DFT results

| crystal | space group | system | functional | remark | result |
|---|---|---|---|---|---|
| tetragonal GeTe | P4/m, No. 83 | Ga incorporated on the Ge sublattice (Ga(Ge)) (5-fold site), 1 in 16 | r²SCAN | - | lattice constant a 11.37 Å; c lattice constant 3.987 Å; doped-site bond distance d_avg, averaged over the 5 nearest neighbours 2.822 Å; volume change per atom -1.048 % |
| orthorhombic F4Pd | Cmce, No. 64 | 2D sheet, 1 layer | HISS | doubtful | CBM depth below vacuum 10.0 eV |
| Ba3AuAg3 | - | (100) film, about 11 Å thick (on the ordered crystal's own axes), with Cd for the outermost Ag | HSE | - | calculated energy gap 0.0 eV |
| hexagonal Mo3S2Se6W | P-6m2, No. 187 | Te incorporated on the S sublattice (Te(S)), 1 in 6 | rev-vdW-DF2 | - | substitution energy 1.1 eV |
| monoclinic CuGa2InO4 | C2/m, No. 12 | - | TM | - | N(E) within ~0.4 eV of EF 0.119 states/eV per atom |
| tetragonal InNp2Rh2 | P4/mbm, No. 127 | (100)-oriented surface, 7.5 Å film | GGA-PBEsol | - | magnetic moment 1.4 μB/atom |
| rhombohedral Ge4Sn2Te7 | R-3m, No. 166 | In incorporated on the Ge sublattice (In(Ge)) (site 2 of 2), 1 in 16 | r²SCAN | doubtful: it includes the strain energy of another functional's geometry | substitution energy -0.8 eV |
| hexagonal Ga2Mg5Zn | P63/mmc, No. 194 | In incorporated on the Zn sublattice (In(Zn)), 1 in 6 | HISS | doubtful | N(E) within ~0.4 eV of EF 0.220 states/eV per atom |
| Nb6Mo5Mn | Immm | (001) surface, 6.7 Å film | WC | doubtful: it includes the strain energy of another functional's geometry | γ_surf 3.1 J/m² |
| rhombohedral Ga6N5P | R3, No. 146 | neutral N vacancy defect (v(N)) (site 1 of 3), 24-atom cell, from the pure elements | r²SCAN | - | formation energy E_f 3.2 eV |
| CsSrTeF | P4/nmm | - | HSE | - | calculated energy gap 1.8 eV |
| monoclinic Nb2S7TeW2 | Cm, No. 8 | - | rev-vdW-DF2 | - | N(E) within ~0.4 eV of EF 0.501 states/eV per atom |